Computed values

uncovered (110) face of molybdenum, band of the C-C stretch of CH3 bonded to C (mixed with the C-C stretch of C bonded to three C and Ru; the lower in wavenumber of 2 such; one mode per cell) at the reacting site after the step Ru(dmbd)(CO)3 → Ru(dmbd)(CO)2* + CO* (dmbd = 2,3-dimethylbutadiene), A_cell = 1.1 nm²
functional: rev-vdW-DF2
remark: such values missed their lab check in r2SCAN+rVV10; the product may have lower forms
harm. freq.: 711 1/cm

(101) surface of α-cristobalite SiO2 with 4.9 Q³ silanols/nm², band of the bend of OH bonded to Hf (one mode per cell) at the reacting site after the step Hf-O-H* + ZnEt2 → Hf-O-ZnEt* + C2H6 (earlier: HfCl4 binds at O-H and loses Cl as HCl, then H2O replaces the grafted group's Cl with OH, releasing HCl (three times)), A_cell = 1.6 nm²
functional: rev-vdW-DF2
remark: such values missed their lab check in r2SCAN+rVV10; the product may have lower forms; less sure, as it couples to atoms that were held
harm. freq.: 496 1/cm

wurtzite GaN (space group P63mc), interstitial Be, charge +2, C3v symmetry, local vibrational mode: the 2nd highest of 3, in a phonon gap
functional: PBEsol at r2SCAN's lattice
remark: its lab check passed, but had no case like this
harm. freq.: 467 1/cm

uncovered (0001) face of ruthenium, band of the symmetric C-H stretch of CH3 bonded to three Ru (3 modes per cell) at the reacting site after the step AlMe2* → AlMe* + Me* (earlier: AlMe3 monomer dissociates at its bond to Me), A_cell = 1.0 nm²
functional: GGA-PBEsol
remark: such values missed their lab check in r2SCAN+rVV10; one Me had left the Al atom beforehand, which the equation doesn't show; the product may have lower forms
harmonic freq. (intensity-weighted avg.): 2640 1/cm

Ir(111) with 0.25 ML of O in fcc hollows, (2×2), band of the rock of CH3 bonded to C (mixed with the C-C stretch of CH3 bonded to C; one mode per cell) at the reacting site after the step Ru(EtCp)2 → C14H17Ru* + H* (Ru(EtCp)2 dissociates at a C-H bond of an ethyl's CH3), A_cell = 1.0 nm²
functional: rev-vdW-DF2
remark: such values missed their lab check in r2SCAN+rVV10; the product may have lower forms
harm. freq.: 1052 1/cm

Si(001)-2×1 with adsorbed H on all spectator sites, band of the umbrella of CH3 bonded to Si (one mode per cell) at the reacting site after the step SiH3CH3(g) → SiH3* + CH3* (at the two atoms of one dimer (bare Si and bare Si)), A_cell = 2.4 nm²
functional: r2SCAN+rVV10
remark: the product may have lower forms
harm. freq.: 1256 1/cm
harmonic vibrational frequency upon H-to-D isotopic substitution: 974 1/cm

hydroxylated (-111)-oriented monoclinic HfO2 surface with 2.3 × 10¹⁴ terminal and 2.3 × 10¹⁴ bridging OH per cm², band of the skeletal bend at Mo bonded to four F and three O (mixed with the Mo-F stretch of F bonded to Hf and Mo; skeletal bend at Hf bonded to two F and six O; one mode per cell) at the reacting site after the step O-MoF5* + H2O → O-MoF4(OH)* + HF (earlier: MoF6 binds at O-H and loses F as HF), A_cell = 1.3 nm²
functional: rev-vdW-DF2
remark: such values missed their lab check in r2SCAN+rVV10; other bonds also changed, which the equation doesn't show; the product may have lower forms; less sure, as it couples to atoms that were held
harm. freq.: 344 1/cm

A-type La2O3, nearest-neighbor Zr_La–H_i pair, charge 0, C1 but nearly Cs symmetry, local vibrational mode: the 3rd highest of 5
functional: HSE06 at r2SCAN's lattice
remark: the structure may be metastable in r2SCAN
harmonic frequency calculated in the 70-atom host supercell with one k-point: 836 1/cm